First-principles data

We ran r2SCAN+rVV10 on Li2Mg2SbAs in I-42d and found that its ρ_calc is 3.31 g cm⁻³, its signed distance to the hull of all other phases (positive above) is 14 meV per atom and its crystal binding energy relative to isolated atoms is 2.89 eV/atom.
We ran r²SCAN on monoclinic HgCdIn6Ge6Sb2O28 in C2/m and found that its ρ_calc is 7.30 g cm⁻³, its signed distance to the hull of all other phases (positive above) is 9 meV per atom and its crystal binding energy relative to isolated atoms is 4.53 eV/atom.
We ran r2SCAN+rVV10 on Li3Sr2Bi in R-3m and found that its ρ_calc is 3.78 g cm⁻³, its signed distance to the hull of all other phases (positive above) is 147 meV per atom, its crystal binding energy relative to isolated atoms is 2.24 eV/atom and its N(EF) is 0.41 per eV per atom.
When monoclinic Hf3CoIrCuInSb2 in Pm is calculated with r²SCAN, the ρ_calc is 12.11 g cm⁻³, the signed distance to the hull of all other phases (positive above) is 271 meV per atom, the crystal binding energy relative to isolated atoms is 5.10 eV/atom and the N(EF) is 0.42 per eV per atom.
We ran r2SCAN+U on monoclinic TiWO5 in C2 and found that its ρ_calc is 6.61 g cm⁻³ and its signed distance to the hull of all other phases (positive above) is 58 meV per atom.
We ran r2SCAN+D4 on trigonal Nb3Te2I6 in P3m1 and found that its ρ_calc is 6.01 g cm⁻³, its signed distance to the hull of all other phases (positive above) is 66 meV per atom and its N(EF) is 0.05 per eV per atom.
When tetragonal CuNiO2 in I41/amd is calculated with r2SCAN+U, the ρ_calc is 6.82 g cm⁻³ and the signed distance to the hull of all other phases (positive above) is 74 meV per atom.
When orthorhombic FeCoB8 in Pmn21 is calculated with r²SCAN, the ρ_calc is 4.66 g cm⁻³, the signed distance to the hull of all other phases (positive above) is 51 meV per atom, the crystal binding energy relative to isolated atoms is 5.95 eV/atom and the N(EF) is 0.15 per eV per atom.